C1 Ta1 [Fm3̄m, No. 225], I bound to the Ta vacancy, I next to 6 C by PBEsol on rescaled r2SCAN geometries (remark: not checked against measurements; the small cell strains the interstitial, raising its energy) => binding energy of interstitial I to the vacancy (positive if they attract, without zero-point energy) 8.57 eV, binding energy of interstitial I to the vacancy (positive if they attract, with zero-point energy from r2SCAN) 8.58 eV
C on Ga's site with added H near the interface of Al2O3 on GaN(0001), 5.9 Å into the GaN from interface 1, the Ga face, (0001), of GaN against Al2O3 by hybrid DFT (HSE06) (remark: one site in one model; the passivant doesn't stay bonded at the defect; this method missed its lab check) => isotropic C-13 hyperfine coupling of the atom with the most spin (charge state +1) 172.6 MHz
amorphous InGaZnO_x (In/Ga/Zn molar ratio 4/1/1), In atom (bonded to 6 O; to 5 O without the defect; 3.54 Å from the defect) at interstitial H (charge +1; as a hydroxyl; nearest metals Zn at 2.5 Å, In at 2.6 Å, In at 2.6 Å, In at 3.3 Å and Zn at 3.4 Å) by DFT (r2SCAN) (remark: not checked against measurements; a learned potential made the glass; without the cell's charged background, about 0.2 eV higher per unit of positive charge; with the core hole its sign may differ) => initial-state In 1s binding-energy shift (relative to its element's mean in the defect-free film) 0.04 eV, initial-state In 1s binding-energy shift (relative to the same atom without the defect) -0.07 eV
amorphous InZnO_x (In/Zn = 5/1), O atom (bonded to 3 In; 3.42 Å from the defect) at interstitial H (charge -1; as a hydroxyl; nearest metals In at 2.6 Å, In at 2.6 Å, In at 2.7 Å, Zn at 2.9 Å and In at 2.9 Å) by HSE06 on r2SCAN geometries (remark: such values missed their lab check; a learned potential made the glass; it may ionize in a larger cell; metals trap two of the electrons, and in HSE06 such forms are almost never as stable as charge +1; includes a lasting rearrangement of the glass) => quadrupole coupling C_Q of ¹⁷O 3.97 MHz
AlH₂(N(CH₃)₃)* → AlH₂* + N(CH₃)₃* on the Al-terminated NiAl(100) surface by r2SCAN+rVV10//rev-vdW-DF2 (remark: this method puts whole depositions too far uphill) => reaction energy (each species adsorbed separately) 0.13 eV
Mg in place of Hf at the 180° domain wall on (100) in polar orthorhombic (Pca21) HfO2, with the tetragonal pattern reversed and the polar layers in register, charge -2, defect at (0, 0, 0) of the non-polar parent's cell, one defect per 51 Å² of wall by HSE06 on r2SCAN+rVV10 geometries (remark: not checked against measurements; uncorrected for its images' field, which can attract the wall) => binding energy to the wall (positive if they attract) 0.315 eV, size of its energy difference between the two domains 0.002 eV
hydroxylated alpha-phase Al₂O₃ (0001) with 15.3 × 10¹⁴ bridging OH groups per cm², F atom (bonded to Nb; accepting an H bond from O; one of 5 alike) of intact adsorbed NbF5, coverage 0.73 per nm² by PBEsol ΔSCF on r2SCAN+rVV10 geometries (remark: not checked against measurements; a bond of the surface opens; less sure, as electrons probably drifted into a level that the hole pulls down) => core-level F 1s binding-energy shift (relative to F bonded to Nb in gaseous NbF5, a mean over 5 such atoms) -2.90 eV
anatase TiO₂ [I4₁/amd, No. 141], Ni on the Ti site, charge 0, atom: O with 1 Ni at 1.87 Å and 2 Ti at 1.94 Å, 1.9 Å from the defect by PBEsol ΔSCF on r2SCAN geometries (remark: such values missed their lab check; metastable, as the same atoms form a lower defect) => core-level O 1s binding-energy shift (relative to the perfect crystal) 0.12 eV